First-principles data

gaseous GaMe(NMe2)2, name: bis(dimethylamido)(methyl)gallium / ωB97X-D3(BJ) / Ga-C distance (center to ligand) 1.960 Å / Ga-N distance (center to ligand) 1.830 Å / smallest C-Ga-N angle 119 degrees / largest C-Ga-N angle 122 degrees / N-Ga-N angle 119 degrees